Simulation summary

Crystal & Symmetry & Case & Method & Result \\
\hline
W5Mo3 & P2 & +2.25% shear strain between [001] and [010] & SevenNet-0 (machine-learned potential) & total energy per atom referenced to zero strain 0.508 meV atom⁻¹; shear stress 0.450 GPa \\
La$_{2}$YTi$_{3}$O$_{9}$ & P4/mmm & - & DFT (PBE) & cell volume per atom 12.1 Å3/atom \\